Simulation summary

We ran r2SCANh on NaTiOF₃ (P2₁/c) (remark: without LO-TO splitting) and found that its top zone-centre optical mode is 940 cm^-1. When In₆Ga (Pbcm) is calculated with r2SCAN, the V/N is 26 Å³ per atom. When CaGeN₂ (I4̄2d) is calculated with r2SCAN, the V/N is 13 Å³ per atom. We ran HSE06 on ZnBeTe₂ (P4̄m2) and found that its computed smallest direct band-gap energy Eg,dir is 2.81 eV. We ran a learned potential, on a structure that the potential relaxed and DFT didn't on Ag₂B₄O₇ (I4₁cd) and found that its volume of the MLFF-optimized structure without DFT optimization is 10.47 Å³ per atom, its MLIP formation energy (MLIP-relaxed structure, no DFT relaxation) is -2.113 eV per atom and its MLP-predicted formation energy with respect to competing phases for a structure relaxed by the MLP only, without DFT is 22 meV/atom. When Cs₂Rb₄O (I4/mmm) is calculated with r2SCAN, for the best-conducting or the mean polarisation, the energy ħω_pl of the lowest plasma resonance (highest-conductivity or mean polarisation) is 2.48 eV. We ran r2SCAN, with independent particles on NbMoSi₄ (P4/mmm) and found that its thin-film extinction coefficient (k) at λ = 365 nm is 2.39 and its index of refraction of the film at 365 nm is 4.15. We ran PBEsol, with HSE06's band energies on HgBeTe2 (I-42d) (carriers: holes) and found that its percentage of hole resistivity due to acoustic phonon scattering (rounded to the nearest 5%) is 10 % and its valence-band DOS mass m*_DOS based on HSE06 band energies is 0.58 m0. When the (010) surface plane of LuZrCdTl₅ (Pmmm) is calculated with r2SCAN, the surface energy is 0.6 J/m². We ran r2SCAN+rVV10 on ordered CdSb₀.₇₅As₀.₂₅ (P2₁) and found that its computed band-gap energy is 0.2 eV. When LuAgV₂Te₄ (P2₁/m) is calculated with r2SCAN, the mass density is 7.09 g cm⁻³, the signed distance to the hull of all other phases (positive above) is 42 meV/atom and the cohesive energy (E_coh) is 3.99 eV per atom. We ran r2SCAN on β-Y₂Si₂O₇ and found that its ΔEf is -3.5 eV per atom. When (NH₄)₂Pb₂BiTe₃F₃ (R3m) is calculated with HSE06 with spin-orbit coupling, the energy gap Eg from the HSE06 hybrid functional with spin–orbit interaction is 0.43 eV, the valence-band-edge spin splitting calculated with HSE06 is 125 meV, the HSE06 spin-splitting energy ΔE at the CBM is 449 meV, the CBM k-linear spin-splitting strength (HSE06+SOC) is 3.51 eV Å, the HSE06 Rashba fraction of the CBM spin texture is 100 % and the HSE06 single-axis weight of the spin polarisation at the bottom of the conduction band is 50 %. We ran r2SCAN+rVV10 on ordered LiW₂O₄I₁.₅Br₃.₅ (P1̄) and found that its V/N is 23 Å³ per atom. When Au₃NbTe₃Se (R3m) is calculated with r2SCAN+rVV10, the V/N is 26 Å³ per atom. When Zr4BeB7 (Cmm2) is calculated with r2SCAN, the r2SCAN electron-phonon resistivity at 300 K in the lowest-resistivity direction, including any SOC correction is 6.59 μΩ cm. We ran r2SCAN on Al₂SiCN₂ (Cmc2₁) and found that its compression modulus is 214 GPa. We ran HSE06 on ordered Cd₀.₅Zn₀.₅Se (P4̄m2) and found that its net magnetic moment μ is 0.0 μB per atom. When Mo₂SiSe₂S₄ (P3̄m1) is calculated with HSE06, the computed band-gap energy is 1.3 eV. When NdNbO4 (I41/amd) is calculated with PBEsol, the f-electron excitation energy to the unoccupied bands in the Hubbard-I approximation is 7.0 eV. When the (101̄2) surface plane of MoZn₂ (P6₃/mmc) is calculated with r2SCAN, the workfunction is 4.3 eV. As measured, BaAl2O4 (P63) has a density of 3.99 g/cm³. When BaAl₂O₄ (P6₃22) is calculated with r2SCAN+rVV10, the mass density is 4.11 g cm⁻³, the signed distance to the hull of all other phases (positive above) is -13 meV/atom and the cohesive energy (E_coh) is 6.38 eV per atom. We ran r2SCAN on the (112) surface of Be2PoSe (I-42d) and found that its surface energy is 0.6 J/m². When Mg₂Sb₂Te₅ (P3̄m1) is calculated with HSE06, the computed band-gap energy is 0.6 eV. When TiWO₅ (P2₁/c) is calculated with HSE06, the computed smallest direct band-gap energy Eg,dir is 3.97 eV. We ran Meep, on r2SCAN on Ti₂Sn₆Ge₂O₅ (P2₁) (gap: HSE06, wavelength: 365, period: 100, width: 30, height: 150) and found that its extinction ratio of the wire grid at 365 nm is 36.5 dB and its pass-axis transmittance of the wire grid at 365 nm is 63 %. When Nb₂In₁₁S₄ (P3̄m1) is calculated with r2SCAN, the ΔEf is -0.5 eV per atom. We ran HSE06 on BaHf(BO3)2 (R-3) (temperature: 300) and found that its phonon thermal conductivity in the direction of highest conductivity at 300 K from HSE06 Boltzmann transport calculations is 3.18 W m⁻¹ K⁻¹, its κL,avg (300 K, isotopically pure, BTE, HSE06) is 2.68 W m⁻¹ K⁻¹, its 4ph share of the total scattering rate of heat-carrying phonons at 300 K (HSE06 phonon BTE) is 26.4 %, its phonon mean-free-path at a normalised accumulated thermal conductivity of 0.5 at 300 K (Peierls–Boltzmann equation, HSE06) is 9.0 nm, its lattice contribution to the a-axis thermal conductivity at 300 K (HSE06 + BTE) is 3.18 W m⁻¹ K⁻¹ and its b-axis lattice thermal conductivity at 300 K (HSE06, phonon BTE) is 3.18 W m⁻¹ K⁻¹. We ran r2SCAN on LiScO₂ (I4₁/amd) and found that its G is 87 GPa and its Young's modulus of elasticity is 214 GPa. We ran HSE06 on HfGe2N4 (P4122) and found that its V/N is 11 Å³ per atom. When kawazulite (Bi₂Te₂Se) (temperature: 600, bands: hse06, carriers: holes, doping: 19) is calculated with AMSET without the carriers' screening of phonons (r2SCAN's bands fitted to HSE06's, with spin-orbit coupling), the Fröhlich scattering rate for holes in the pristine material at 600 K is 124.4 per ps and the thermoelectric power from AMSET for 10¹⁹ holes/cm³ at 600 K is 248 μV K⁻¹. We ran r2SCAN on the (102) surface plane of ScTc₂SiC (Cmcm) and found that its workfunction is 4.3 eV.